Calculated properties

KNa$_2$Sb in R3m by r²SCAN => formation energy -0.52 eV atom⁻¹
Sn$_6$SiS$_8$ in F$\bar{4}$3m by DFT-LDA (remark: doubtful: it includes the strain energy of another functional's geometry) => formation energy -0.45 eV atom⁻¹
Ca$_3$Sn$_2$Cu$_2$As$_4$ in P$\bar{3}$m1 by PET-OMAD-S (machine-learned potential) => formation energy -0.68 eV atom⁻¹
Sr$_2$CuInO$_3$S in P4/nmm by HSE => formation energy -1.91 eV atom⁻¹
NaInTe$_2$ in R$\bar{3}$m by r²SCAN+D3(BJ) (remark: doubtful: it includes the strain energy of another functional's geometry) => formation energy -0.71 eV atom⁻¹
HfS$_2$ (hafnium disulphide) in Pbcn by HSE => formation energy -1.61 eV atom⁻¹
FePdPt$_2$ in P4/mmm by HSE => formation energy -0.43 eV atom⁻¹
TaVW$_2$ in P2/m by HSE => formation energy -0.04 eV atom⁻¹
InAl$_3$Ga$_3$P$_4$Sb$_3$ in Cm by r²SCAN+rVV10 => formation energy -0.36 eV atom⁻¹
Pt$_2$Ag$_3$ in R$\bar{3}$m by GGA-PBEsol => formation energy -0.04 eV atom⁻¹
GaB$_4$P$_4$Sb in I$\bar{4}$ by GGA-PBEsol => formation energy -0.19 eV atom⁻¹
Zr$_2$FeIn in P4/mmm by mBEEF (remark: doubtful: it relaxed to a cell whose proportions differ from the given one's by over 8%) => formation energy -0.34 eV atom⁻¹
TaSbO in P2$_1$/c by GGA-PBEsol => formation energy -1.03 eV atom⁻¹
In$_3$AlAsSb$_3$ in Amm2 by PET-MAD-S 1.6 (machine-learned potential) => formation energy -0.27 eV atom⁻¹
GePtS2Se2 in Imm2 by HSE (remark: doubtful: it includes the strain energy of another functional's geometry) => formation energy -0.38 eV atom⁻¹
BaSrLa2Ag8 in Immm by r²SCAN+SOC (remark: doubtful: it includes the strain energy of another functional's geometry) => formation energy -0.28 eV atom⁻¹
Ba2PSbO6 in Fm-3m by HSE (remark: doubtful: it includes the strain energy of another functional's geometry) => formation energy -2.16 eV atom⁻¹
InB$_4$N$_2$As$_3$ in R3m by r²SCAN => formation energy 0.10 eV atom⁻¹
Mg$_3$CdO$_4$ in P4/nmm by r²SCAN => formation energy -2.48 eV atom⁻¹
TiSi$_3$C$_4$ in R3m by PET-OMat-S (machine-learned potential) => formation energy -0.16 eV atom⁻¹
BeAu2GeO4 in I-4 by r²SCAN+D3(BJ)-ATM => formation energy -1.13 eV atom⁻¹
Ir$_3$Ge in I4/mcm by GGA-PBEsol => formation energy -0.11 eV atom⁻¹
TiSi$_2$Se$_6$ in P$\bar{3}$1m by vdW-DF2 => formation energy -0.36 eV atom⁻¹
KBiSTe in R3m by DFT-LDA => formation energy -0.81 eV atom⁻¹
TiNi in P4/nmm by RPA@r²SCAN => formation energy -0.25 eV atom⁻¹; vs lab value: TiNi (CsCl type, Pm-3m): formation enthalpy -15.9 kcal/mol (298 K)
Ag4PbSiS6 in Cm by HSE => formation energy -0.31 eV atom⁻¹
V$_3$MoSi$_2$Ge$_2$ in Pmm2 by PET-OMAD-S (machine-learned potential) => formation energy -0.25 eV atom⁻¹
Ca3Cd2P4 in C2/m by r²SCAN+SOC (remark: doubtful: it includes the strain energy of another functional's geometry) => formation energy -0.92 eV atom⁻¹
Mg$_3$Si$_2$ in P4/mbm by BEEF-vdW => formation energy -0.02 eV atom⁻¹
SrMgO2 in P4/mmm by MS-B86bl => formation energy -2.26 eV atom⁻¹
TaNb$_2$Ru$_6$Pt$_3$ in C2/m by vdW-DF3-opt1 => formation energy -0.43 eV atom⁻¹
Ag$_2$HgPbTe$_4$ in I$\bar{4}$2m by optB88-vdW (remark: doubtful: it includes the strain energy of another functional's geometry) => formation energy -0.03 eV atom⁻¹